According to PBE+D3(BJ), GaBNP [P-6m2] (+2.4% [11-20] uniaxial strain, lateral dimensions fixed) has an average nearest-neighbour interatomic distance of 1.861 Å, a min. P–1NN distance of 1.858 Å and a longest P–neighbour distance in the first coordination sphere of 1.875 Å.
According to PBE, Sr3CdNb2O9 [P-3m1] (on the lattice of Sr3MgNb2O9) has an average nearest-neighbour interatomic distance of 2.121 Å and an average of the 6 shortest interatomic distances from the Cd site of 2.141 Å.
According to PBE, zinc metastannate (ZnSnO3) [C2/m] (+4.5% [001] uniaxial strain, lateral dimensions fixed) has an average nearest-neighbour interatomic distance of 2.018 Å, a min. O–1NN distance of 1.945 Å and a longest O–neighbour distance in the first coordination sphere of 2.239 Å.
At the PBE level, marcasite iron(II) disulfide (+2% (001) biaxial strain, out-of-plane dimension fixed) shows an average nearest-neighbour interatomic distance of 2.263 Å, a min. S–1NN distance of 2.263 Å and a longest S–neighbour distance in the first coordination sphere of 2.311 Å.